Calculated properties

[PBEsol on HSE06 geometries] corundum (Al2O3), Rh_Al defect, charge +2, spin 1, about C1 symmetry, nucleus: Al with 6 O at 1.81 to 2.03 Å, 2.88 Å from the atom with the most spin (remark: the isotropic part lacks core polarization): isotropic component of the aluminum-27 hyperfine interaction = 6.15 MHz, ²⁷Al anisotropic hyperfine constant b (A∥ = a + 2b) = 1.13 MHz
[PBEsol on rescaled r²SCAN geometries] Pd2Al3 (P-3m1, trigonal), free-standing (10-10) slab, 0.8 nm thick,, 7 atomic layers, both faces Al-terminated (remark: not checked against measurements): E − E_bulk per atom (0 K, μ of excess atoms set to that of metallic Al) = 0.367 eV/atom, excess energy normalised by nominal surface area (T = 0 K, extra atoms referred to aluminum metal) = 1.49 J/m2
[HISS] oxygen vacancy with H added, close to the interface between SiO2 and Si(001) (model 3), 0.3 Å into the Si from interface 1 (remark: one site in one model; the same calculation in HSE06 missed its lab check): +1/-1 trap level above the silicon valence band edge = 1.03 eV
[rev-vdW-DF2] Ti(CH3)Cl3 on Al-terminated γ-TiAl(110) with 19.0 Ti nm⁻² preadsorbed, 1.37 nm² cell (remark: the surface itself rearranges; the layer rearranges into a lower form than its reference; an adsorbed state may be short-lived; it may split as it lands): shortest bond between an Ti atom of the adsorbate and an Ti atom of the surface = 2.62 Å, d(C_ads–Ti_surf), shortest = 2.32 Å, d(H_ads–Ti_surf), shortest = 2.12 Å, d(Cl_ads–Ti_surf), shortest = 2.43 Å, d(Ti–C) in the adsorbate = 2.43 Å, length of the longest C-H bond within the adsorbed species = 1.13 Å